Computed values

Q: What does HSE06 hybrid DFT give for Fe substituting for Ru (next to 6 Sc and 2 Sn) in Sc2Ru3Sn [P-3m1] (1 in 18)?
A: The substitution energy is 0.82 eV.

Q: What does rVV10 give for a Ta substitutional on Pu (Ta(Pu)) in GaNiPu [P31m] (1 in 9) (remark: not the ground state; doubtful: it includes the strain energy of another functional's geometry)?
A: The substitution energy is 1.07 eV.

Q: What does AM05 give for a Rh substitutional on Ni (Rh(Ni)) in spinel Ni₂GeO₄ (1 in 8) (remark: doubtful: it includes the strain energy of another functional's geometry)?
A: The substitution energy is 1.57 eV.

Task: estimate the PET-OMat-S (machine-learned potential) result for a Si substitutional on In (Si(In)) in InNaSe₂ [R-3m] (1 in 7).
Answer: substitution energy 1.28 eV

Q: What does vdW-DF-C09 give for Se substituting for Te in MnTe [I-4m2] (1 in 16) (remark: doubtful: it includes the strain energy of another functional's geometry)?
A: The substitution energy is -0.80 eV.

Task: estimate the PET-OMat-S (machine-learned potential) result for a vanadium substitutional on Mo (next to 2 Mo and 6 Ta) in Mo₅Ta₃ [P4/mmm] (1 in 20).
Answer: substitution energy 0.21 eV

Task: estimate the r2SCAN meta-GGA result for Pt substituting for Ir (4-fold site) in Mg2Ir5AlB2 [P4/mbm] (1 in 20).
Answer: substitution energy 0.01 eV

Task: estimate the r2SCAN meta-GGA result for a La substitutional on Sc (La(Sc)) (13-fold site) in Sc₅P₄O [I4] (1 in 15).
Answer: substitution energy 0.61 eV

Q: What does r2SCAN+rVV10 give for a Be substitutional on Fe (Be(Fe)) in linzhiite (FeSi₂) (1 in 8)?
A: The substitution energy is 1.91 eV.

Task: estimate the BEEF-vdW result for a N substitutional on C (N(C)) in CuCo₃LaC [P6/mmm] (1 in 6) (remark: doubtful: it includes the strain energy of another functional's geometry).
Answer: substitution energy 0.01 eV

Task: estimate the r2SCAN meta-GGA result for a rubidium-on-potassium substitution in BBe2F2KO3 [#155] (1 of 4 replaced).
Answer: substitution energy 0.00 eV

Q: What does r2SCAN+SOC give for an As substitutional on Ge (As(Ge)) in AuLaGe [P-6m2] (1 in 12) (remark: doubtful: it includes the strain energy of another functional's geometry)?
A: The substitution energy is -0.77 eV.

Q: What does MACE-MPA-0 (machine-learned potential) give for a Cl substitutional on N (Cl(N)) in ZrHf₃CN₃ [Pm-3m] (1 in 12)?
A: The substitution energy is 4.30 eV.

Q: What does HSE06 hybrid DFT give for a Pb substitutional on Mo (Pb(Mo)) in AlPd₆Mo [P4/mmm] (1 in 4) (remark: doubtful: it includes the strain energy of another functional's geometry)?
A: The substitution energy is -1.48 eV.

Q: What does HSE06 hybrid DFT give for a Pb substitutional on Si (Pb(Si)) in SiO₂ [I-42d] (1 in 16) (remark: doubtful: it includes the strain energy of another functional's geometry)?
A: The substitution energy is 7.93 eV.

Task: estimate the PET-OMat-S (machine-learned potential) result for a Pb substitutional on Ba (Pb(Ba)) in ZrBaO₃ [Imma] (1 in 8) (remark: doubtful).
Answer: substitution energy 4.08 eV

Task: estimate the MACE-MPA-0 (machine-learned potential) result for In substituting for Cd (site 5 of 5) in Cd5Zn5S8Te2 [P1] (1 in 10).
Answer: substitution energy 0.45 eV

Q: What does MACE-MPA-0 (machine-learned potential) give for a Na substitutional on Pt (Na(Pt)) in Al₃Pt₂ [P-3m1] (1 in 18)?
A: The substitution energy is 4.15 eV.

Task: estimate the rVV10 result for an In substitutional on Te (In(Te)) (site 3 of 3) in monoclinic GaTe (1 in 18).
Answer: substitution energy 1.93 eV

Q: What does PET-OMAD-S (machine-learned potential) give for an Al substitutional on Hg (Al(Hg)) in HgCdMgTe₃ [Cm] (1 in 6)?
A: The substitution energy is -0.42 eV.

Task: estimate the PET-OMat-S (machine-learned potential) result for a Mn substitutional on Ru (Mn(Ru)) in Ru₂Cl₅I [Amm2] (1 in 8) (remark: doubtful: it includes the strain energy of another functional's geometry).
Answer: substitution energy -1.39 eV

Q: What does BEEF-vdW give for a K substitutional on La (K(La)) (15-fold site) in CuLa₃ [Pnma] (1 in 24) (remark: doubtful: it includes the strain energy of another functional's geometry)?
A: The substitution energy is 1.47 eV.

Q: What does rev-vdW-DF2 give for a Li substitutional on Cu (Li(Cu)) in CuCa₄ [P-1] (1 in 6)?
A: The substitution energy is 0.48 eV.

Task: estimate the OFR2 result for a Zn substitutional on Pt (Zn(Pt)) in NiPtRhW [I-4m2] (1 in 8) (remark: doubtful: it includes the strain energy of another functional's geometry).
Answer: substitution energy 0.88 eV

Task: estimate the r2SCAN+rVV10 result for an In substitutional on Ag (In(Ag)) in Cu₄AgTi₃ [Pmm2] (1 in 4).
Answer: substitution energy -0.30 eV

Task: estimate the r2SCAN meta-GGA result for a F substitutional on O (F(O)) (site 3 of 4) in SrB₄O₇ [Pmn2₁] (1 in 28) (remark: doubtful: the cell isn't fully relaxed).
Answer: substitution energy 3.88 eV

Task: estimate the HSE06 hybrid DFT result for a Mn substitutional on Pd (Mn(Pd)) (site 2 of 3) in Bi₂Pd₃S₂ [C2/m] (1 in 12).
Answer: substitution energy 0.33 eV

Q: What does HSE06 hybrid DFT give for W substituting for V (site 1 of 4) in CaV4O10 [Pm] (1 in 8) (remark: doubtful: it includes the strain energy of another functional's geometry)?
A: The substitution energy is 0.75 eV.

Q: What does PET-OMAD-S (machine-learned potential) give for an In substitutional on Pd (In(Pd)) in ZnPdLa₄ [P4/mcc] (1 in 4) (remark: doubtful: it relaxed to a cell whose proportions differ from the given one's by over 8%)?
A: The substitution energy is 0.51 eV.

Q: What does HSE06 hybrid DFT give for a Cd substitutional on In (Cd(In)) in In₂AgNaTe₄ [I-42m] (1 in 8) (remark: doubtful: it includes the strain energy of another functional's geometry)?
A: The substitution energy is 0.87 eV.

Q: What does r2SCAN meta-GGA give for a N substitutional on C (N(C)) in Si₇C [I-42m] (1 in 8)?
A: The substitution energy is 0.12 eV.

Q: What does HSE06 hybrid DFT give for a Co substitutional on Cu (Co(Cu)) in CuNi₄La [F-43m] (1 in 4) (remark: doubtful)?
A: The substitution energy is -1.92 eV.